the reaction Al(CH3)Cl2* → Al(CH3)Cl* + Cl* on Al/Cu-terminated θ-CuAl2(101) was studied in harmonic transition-state theory on optB88-vdW//rev-vdW-DF2 (remark: the same calculation in rev-vdW-DF2 missed its lab check on barriers), where its lg(k_fwd/s⁻¹) at 200 °C equals 12.6, its lg(k_fwd/s⁻¹) at 300 °C equals 12.7, its lg(k_fwd/s⁻¹) at 400 °C equals 12.8, its 300 °C reverse rate constant per site at unit coverages, log10(k/s⁻¹) equals 12.8 and its base-10 logarithm of the reactive sticking coefficient at 300 °C equals 0.0. Within optB88-vdW//rev-vdW-DF2, SiH₃SiH₂ on Si-terminated tetragonal WSi₂(112) in the presence of preadsorbed oxygen (12.9 × 10¹⁴ atoms/cm²) (cell cross-section 1.24 nm^2) (remark: the same calculation in rev-vdW-DF2 missed its lab check on clean surfaces; the surface itself rearranges; may include a further rebuilding of the surface) is found to have an energy of formation from SiH₄(g) and H₂(g) of -0.43 eV and a weakening of adsorption relative to the clean surface (positive if weaker) of 0.55 eV. One He atom in GeSe with an amorphous structure (most stable site in a single supercell, center 3.37 Å from the nearest unperturbed host atom, shortest guest–host distance d(He–Se) = 3.42 Å, static) was studied in r²SCAN+rVV10 (remark: a learned potential made the glass), where its ω_harm of the guest (highest mode, fixed host) equals 130 cm^-1 and its 2nd highest guest harmonic frequency in the frozen-host approximation equals 70 cm^-1. Within PBEsol on HSE06 geometries, Pd on Si's site in 4H-SiC (P63mc) (4H polytype, charge -1, spin 3/2, on the hexagonal site of Si, about C3v symmetry, nucleus: Si with 4 C at 1.87 to 1.89 Å, 6.18 Å from the atom with the most spin, mean of 3 alike) is found to have a N↑ − N↓ in the atom's Voronoi cell of 0.005 electrons. An O atom (neighbours Ga at 1.92 Å (which has 4 O), Zn at 1.97 Å (4 O), Zn at 1.99 Å (4 O), Zn at 2.05 Å (4 O); 2.48 Å from the defect) at an O vacancy (charge +2; the missing O was bonded to 1 In and 3 Zn; nearest metals Zn at 2.0 Å, Zn at 2.0 Å, Zn at 2.3 Å, In at 2.4 Å and In at 3.3 Å) in amorphous In-Ga-Zn oxide (In:Ga:Zn = 1:1:2) (1 eV broadening, energy scale calibrated to ZnO's measured peak) was studied in r²SCAN with half a core hole (remark: not checked against measurements; a learned potential made the glass; includes a lasting rearrangement of the glass), where its cross section at the 1st of 2 maxima in the O K-edge NEXAFS spectrum equals 1.34 Mb and its σ_peak (O K-edge, 2nd of 2 peaks) equals 0.51 Mb. cyclo-CH₂CH₂CH₂CHCH/HfN(100) (Hf/N termination) was studied in RPBE//rev-vdW-DF2 (remark: the same calculation in rev-vdW-DF2 missed its lab check), where its Ead (negative = bound) equals -0.15 eV and its energy of formation from CH₄(g) and H₂(g) equals 5.22 eV. thermal ALD of Rh on Rh(211) from RhCp(CO)2, then O3, then H2 (doses: 10 Pa for 2 s then 100 Pa for 10 s then 100 Pa for 10 s, with 5 s purges) was studied in a mean-field microkinetic model on r²SCAN+rVV10//rev-vdW-DF2 (worse than guessing on published processes) (remark: this model missed its lab check; every site acts as a step edge in the model; the precursor already loosens a ligand as it lands; the model has no sink for the precursor's carbon, so any that stays limits growth; no sign that the precursor is stable; saturation is unsure, as dense layers rebuild the surface; the slab's lower magnetic state isn't used), where its maximum deposition temperature within the ALD window, scanned from 50 to 400 °C equals 400 °C. An In atom (bonded to 6 O at 2.06 to 2.56 Å) in amorphous indium gallium zinc oxide with an atomic ratio of In:Ga:Zn = 2:1:2 (quenched structure 7, no defects) was studied in LAK on r²SCAN geometries (remark: such values missed their lab check, which had only other elements; a learned potential made the glass), where its C_Q (e²qQ/h) of ¹¹⁵In equals 230 MHz. the aqueous oxidation of the Si-Si bond of SiH(OSiH3)2-SiH3 (a cluster model of silicon's native oxide) by H2O2 with F⁻ (microsolvated by 3 additional waters, 1 M etchant with its components preassociated, oxidation via a stepwise route) was studied in ωB97M-V/SMD//B3LYP-D4 (remark: this method missed its lab check), where its ΔG‡(25 °C, largest rise from reactants or any earlier minimum) equals 73.4 kJ/mol and its log10 of the Eyring rate constant per bond (s⁻¹) at 25 °C and 1 M preassociated etchant equals -0.1. Ir(acac)3(ads) → Ir(CH₃C(O)CC(CH₃)O)(acac)2(ads) + H(ads) on B-precovered Ir(211) (2.2 B/nm²) (1.82 nm² cell, acac: acetylacetonate) was studied in optB88-vdW//rev-vdW-DF2 (remark: the same calculation in rev-vdW-DF2 missed its lab check on clean surfaces' barriers), where its reaction barrier measured from the adsorbed reactant equals 1.13 eV and its TS energy vs. gas-phase reactant equals -1.94 eV. CO₂ on bare θ-TaN(0001) with an Ta outermost layer (non-dissociative adsorption, θ = 1.12 nm⁻²) was studied in vdW-DF2 (remark: the same calculation in r2SCAN+rVV10 missed its lab check; the surface is metastable, as it has a lower form; at best metastable, as a reacted form is lower in r2SCAN+rVV10), where its energy of adsorption, negative when adsorption is favorable equals -1.72 eV. An H atom (neighbours Ga at 1.63 Å (which has 3 O), In at 2.33 Å (5 O); nearest O at 2.79 and 2.96 Å) at an O vacancy holding one H (charge +1; as H on metal; the missing O was bonded to 2 In and 1 Ga; nearest metals Ga at 2.0 Å, In at 2.3 Å, In at 2.7 Å, Zn at 3.7 Å and Ga at 3.8 Å) in amorphous indium gallium zinc oxide with an atomic ratio of In:Ga:Zn = 10:1:1 was studied in LAK on r²SCAN geometries (remark: such values missed their lab check, which had only other elements; a learned potential made the glass), where its NQCC C_Q for ²H equals 0.063 MHz and its quadrupolar asymmetry equals 0.18.